Calculated properties

Crystal	Space group	System	Method	Remark	Result
hydroxylated α-Al2O3(0001), with 15.3 bridging OH per nm²	-	O atom (bonded to W; accepting an H bond from O) of intact adsorbed WOCl4, coverage 0.73 per nm²	r2SCAN on r2SCAN+rVV10 geometries	a bond of the surface opens	ground-state q_Bader(O) -0.80 e
regular Al–O bond near the Al2O3/Ge(001) interface	-	0.9 Å into the amorphous Al2O3 from interface 1, the upper (001) face of Ge against Al2O3, total charge 0, reaction: Al-O + HF → Al-F + H-O	HISS	one path at one site in one model; a route with other bond changes is lower; the end is hardly a minimum; not checked against measurements	backward barrier 0.03 eV
HfZrO4	Pc	Ta on Hf's site next to a vacancy of O, polar orthorhombic phase, Hf and Zr in alternate (001) planes, charge -2, spin 1/2, on the O site with 1 Hf and 2 Zr at a mean 2.11 Å, about C1 symmetry, nucleus: Ta with 5 O at 2.04 to 2.38 Å and 1 Zr at 2.83 Å, part of the defect and with the most spin	DD-PBE0 on HSE06 geometries	transition-metal guests' couplings missed their lab check; the orbital term is left out, and may be large; the isotropic part lacks core polarization	A_dip(¹⁸¹Ta) (A∥ = A_iso + 2A_dip) 43.1 MHz
reaction Al(CH3CH(CH2)CH3)F2* → AlF2* + CH3CH(CH2)CH3* on D023-ZrAl3(110)	-	-	non-spin-polarized r2SCAN+rVV10//rev-vdW-DF2	the same calculation in rev-vdW-DF2 missed its lab check; these minima needn't be the lowest	ETS − E_min, with min the local minimum just before the transition state 0.054 eV; intrinsic reverse barrier from the local minimum adjoining the transition state on the product side 0.040 eV
Ir growth on Ir(211) by thermal ALD with successive exposures to (1,5-cyclooctadiene)(cyclopentadienyl)iridium, O3 and H2	-	doses: 10 Pa for 2 s then 100 Pa for 10 s then 100 Pa for 10 s, with 5 s purges, cod: 1,5-cyclooctadiene	a mean-field microkinetic model on optB88-vdW//rev-vdW-DF2 (worse than guessing on published processes)	this model missed its lab check; every site acts as a step edge in the model; the precursor already loosens a ligand as it lands; the model has no sink for the precursor's carbon, so any that stays limits growth	lower limit of the ALD temperature window (scanned from 50 to 400 °C) 150 °C
surface step Hf(CH3)2* + H* → Hf(CH3)* + CH4* on the Hf/N-terminated (100) face of HfN	-	-	rev-vdW-DF2	this method missed its lab check; only an estimate, as no saddle converged	activation barrier with respect to the separately adsorbed reactants 1.24 eV
Ta	P42/mnm	H migration by the interstitial mechanism, no tunneling, in the slowest direction, nearly isotropic	r2SCAN + harmonic transition-state theory	this method missed its lab check on activation energies	common logarithm of the diffusion constant in m² s⁻¹ at 100 °C -12.9; common logarithm of the diffusion constant in m² s⁻¹ at 400 °C -9.8; common logarithm of the diffusion constant in m² s⁻¹ at 800 °C -8.5; effective activation energy of diffusivity, −kB d(ln D)/d(1/T), at 400 °C 0.50 eV; base-10 logarithm of the Arrhenius prefactor for diffusion in m²/s at 400 °C -6.1
O3(ads) → O2(ads) + O(ads) on Ru(10-15) with 2.2 nm⁻² of preadsorbed trimethylenemethane	-	1.35 nm² cell, tmm: trimethylenemethane	r2SCAN+rVV10//rev-vdW-DF2	the same calculation in rev-vdW-DF2 missed its lab check on clean surfaces' barriers; the layer has a lower arrangement that the search missed; the layer rearranges into a higher form than its reference, and a lower one may exist; the search may have missed a lower arrangement of the layer; the barrier may be far too high, as the top wasn't joined to the reactant; any barrier to entering the layer is left out; no saddle, as the path falls straight to the products; further bonds break past the saddle	energy of the highest point on the proposed path relative to the gas-phase reactant -4.01 eV
gallium nitride	-	defect pair of a Mn atom occupying a Ga lattice site and Be at an interstitial site, charge +1, spin 5/2, about Cs symmetry, nucleus: Be with 3 N at 1.66 to 1.72 Å, 4 Ga at 2.27 to 2.61 Å and 1 Mn at 2.28 Å, part of the defect, 2.28 Å from the atom with the most spin	HSE06	-	p-projected spin magnetization within the atom's PAW sphere 0.003 electrons
wurtzite AlN	P63mc	Ti on Al's site next to Zr on Al's site, charge +1, spin 1/2, about Cs symmetry, nucleus: Ti with 4 N at 1.94 to 2.07 Å, part of the defect and with the most spin	DD-PBE0 on HSE06 geometries	-	Voronoi spin population of the atom 0.801 electrons
a-SiO2 with 4.1 F atoms/nm²	-	etch step (*O)3SiF + HF(g) + HF(g) → (*O)2SiF2 + *OH + HF(g) (HF breaking the Si-O back bond, with a second HF as the proton's relay), Si site, starting coordination 1 F (1.56 Å) + 3 O (1.61, 1.62, 1.64 Å), rupture of the 1.64 Å bond, lateral cell area 1.45 nm²	r2SCAN+rVV10	not checked against measurements; one patch of a glass that a learned potential made; one site of one small amorphous model; the surface is metastable, as it has a lower form	co-adsorption energy of the two reactant molecules (negative if bound) -0.88 eV; reaction energy from separated reactants to separated products -1.23 eV; E(separated products) − E(separated reactants) at the best site found -1.32 eV; ΔE_rxn from isolated reactants to adsorbed products (before desorption) -1.64 eV; E_des of the gaseous product 0.41 eV
nickel monosilicide	Pnma	stoichiometric compound	r2SCAN + transition-state theory with r2SCAN vibrations	this method missed its lab check on diffusion in compounds; a lower path may exist	Va of Df.u. parallel to the a-axis (net-transport diffusivity of whole formula units, not tracer) 0.69 atomic volumes
nitrogen diffusion toward the stepped Rh(211) surface from below	-	9.9 at./nm² of adsorbed N (7 per simulation cell), weakest-bound atom migrating from the deeper (2.15–4.3 Å) to the shallower (≤ 2.15 Å) subsurface region, most stable site in each, others as surface spectators	rev-vdW-DF2	not checked against measurements; metastable, as a structure with another adatom moved lies lower; a whole plane shifted sideways, so it may depend on the slab's size	overall classical barrier height (ZPE excluded) 0.94 eV; ΔE_ZPE (transition state minus initial state) -0.03 eV; rate prefactor ν at 300 °C 8.8e+12 s⁻¹
short-circuited TiN(111)/wz-Al0.67Sc0.33N(0001)/TiN(111) heterostructure with each electrode terminated by its Ti plane	-	8 cation planes thick, ordered alloy with zigzag chains of the rarer cation, rock-salt TiN strained to fit the film, abrupt single-domain model, polarized from bottom to top, with one added H atom in the bottom electrode, one per 55 Å², neutral cell	PBEsol with a finer k-mesh on r2SCAN+rVV10 geometries	not checked against measurements; the electrode is strained by up to 5.6%	added-H formation energy with H2 at 0 K as reference, no corrections 2.47 eV
anatase TiO2 (I41/amd) with Ta on 1.56% of the Ti sites (4.6×10²⁰ cm⁻³)	-	periodic array of neutral dopants, at the undoped r2SCAN lattice, no spin-orbit coupling	LAK on r2SCAN geometries	the same calculation in HSE06 missed its lab check	Fermi energy EF above the valence-band maximum (VBM) 2.981 eV; optical (conductivity) effective mass of electrons 0.804 m₀; plasma energy Ep without background dielectric screening 0.886 eV
C on Si's site near the interface of nitrided SiO2 on the polar faces of 4H-SiC	-	in amorphous SiO2, 2.7 Å from interface 2 (nitrided SiO2 on C-face 4H-SiC(000-1)), site bonded to 4 O	TASK	one site in one model; shallow levels aren't counted	energetically favored charge state across the whole 4H-SiC bandgap 0.00 e